Calculated properties

tin telluride in Pm-3m, No. 221; optPBE-vdW; density of states within about 0.2 eV of the Fermi level 0.703 states/eV per atom; mean Fermi velocity 6.668 10⁵ m/s
NbIrGa5 in P4/mmm, at 5 GPa; HSE06; density of states within about 0.2 eV of the Fermi level 0.317 states/eV per atom
Ru4ZnGa5 in P4/mmm; SG4; density of states within about 0.2 eV of the Fermi level 0.592 states/eV per atom
Sn2SiGe5C2 in Cm, No. 8, ε_biax = -1% in the (001) plane; GGA-PBEsol; density of states within about 0.2 eV of the Fermi level 0.124 states/eV per atom; energy relative to the unstrained cell 1.822 meV/atom; mean in-plane stress, positive in tension -1.297 GPa
NbIrCoAl in P42/mmc, No. 131; LDA; density of states within about 0.2 eV of the Fermi level 0.835 states/eV per atom; spin polarisation near the Fermi level 0.29 %; largest spin moment on one atom 1.191 μB
CoTe in P4/nmm; LDA; density of states within about 0.2 eV of the Fermi level 1.081 states/eV per atom; mean Fermi velocity 2.699 10⁵ m/s
SrNiGe2 in Cmcm, No. 63, under biaxial strain of +2.4% in the (010) plane, other dimensions fixed; GGA-PBEsol; density of states within about 0.2 eV of the Fermi level 0.547 states/eV per atom; energy relative to the unstrained cell 10.59 meV/atom; mean in-plane stress, positive in tension 3.606 GPa
Ti2Cu3 in I4/mmm, No. 139; HSE06; density of states within about 0.2 eV of the Fermi level 0.408 states/eV per atom; spin polarisation near the Fermi level -13.88 %; largest spin moment on one atom 0.616 μB
beta′-TaRu, uniaxial strain ∥ [001]: -0.75%; HSE06; density of states within about 0.2 eV of the Fermi level 0.651 states/eV per atom; mean Fermi velocity 7.723 10⁵ m/s
HfZr3N4 in C2/m, -1.5% uniaxial strain along [100]; LDA; density of states within about 0.2 eV of the Fermi level 0.313 states/eV per atom
NiRh3Co4 in P4mm, -0.75% uniaxial strain along [110]; GAM; density of states within about 0.2 eV of the Fermi level 1.234 states/eV per atom; spin polarisation near the Fermi level -42.24 %; largest spin moment on one atom 1.922 μB
AgAl3 in P63/mmc, No. 194; SCAN; density of states within about 0.2 eV of the Fermi level 0.427 states/eV per atom
TaNbNiAl5 in Pmm2, No. 25; r²SCAN; density of states within about 0.2 eV of the Fermi level 0.597 states/eV per atom; shear modulus (Hill average) 86.43 GPa; Young's modulus (Hill average) 216.0 GPa; Poisson's ratio (Hill average) 0.250; longitudinal speed of sound in a polycrystal 6.373 km/s; transverse speed of sound in a polycrystal 3.680 km/s
VCo4Ga3 in I4/mmm, No. 139; WC; density of states within about 0.2 eV of the Fermi level 0.484 states/eV per atom; spin polarisation near the Fermi level 62.51 %; largest spin moment on one atom 0.575 μB
Ni3Sn4 in C2/m, No. 12, uniaxial strain ∥ [100]: -1.2%; HSEsol (remark: doubtful: the average over energy may be far from the value at the Fermi level itself, and can even change the other way); density of states within about 0.2 eV of the Fermi level 0.314 states/eV per atom
MnCrP2 in P63/mmc, No. 194, at the lattice parameters of MnWP2; WC; density of states within about 0.2 eV of the Fermi level 0.686 states/eV per atom; spin polarisation near the Fermi level -12.24 %; largest spin moment on one atom 1.871 μB
V2Pt3 in Immm, No. 71, under an applied pressure of 4.5 GPa; r²SCAN; density of states within about 0.2 eV of the Fermi level 0.778 states/eV per atom
AuAg in I41/amd, No. 141, initial space group I41/amd; WC; density of states within about 0.2 eV of the Fermi level 0.261 states/eV per atom; mean Fermi velocity 12.20 10⁵ m/s
CuGeIn2O5 in P3m1, No. 156; LDA; density of states within about 0.2 eV of the Fermi level 0.364 states/eV per atom
TaTiSi2 in R-3m; GGA-PBEsol; density of states within about 0.2 eV of the Fermi level 0.603 states/eV per atom; mean Fermi velocity 4.052 10⁵ m/s
V5Mo3 in P4/mmm, No. 123, uniaxially strained by +2.4% along [001], zero transverse strain; MS-B86bl; density of states within about 0.2 eV of the Fermi level 1.122 states/eV per atom
B20 manganese monosilicide, uniaxial strain ∥ [001]: +1.5%; EV93; density of states within about 0.2 eV of the Fermi level 0.528 states/eV per atom; spin polarisation near the Fermi level -67.55 %; largest spin moment on one atom 1.074 μB [lab value: unstrained MnSi (cubic B20, P213): ordered moment 0.4 μB (for Mn, helimagnetic ordered state)]
Pt3Ni3GeSi2 in I-4m2, No. 119, under an applied pressure of 6 GPa; MS0; density of states within about 0.2 eV of the Fermi level 0.306 states/eV per atom
BaCoO2H in P4/mmm, No. 123; r²SCAN; density of states within about 0.2 eV of the Fermi level 0.505 states/eV per atom; spin polarisation near the Fermi level -59.60 %; largest spin moment on one atom 2.300 μB